* Ti-Ta-Cu compound Ti2TaCu3 [Cmmm]: PET-MAD-S 1.6 (machine-learned potential) shear modulus (Hill average) 49.33 GPa, Young's modulus (Hill average) 132.4 GPa, Poisson's ratio (Hill average) 0.342, longitudinal speed of sound in a polycrystal 4.740 km/s, transverse speed of sound in a polycrystal 2.323 km/s, elastic Debye temperature 321.2 K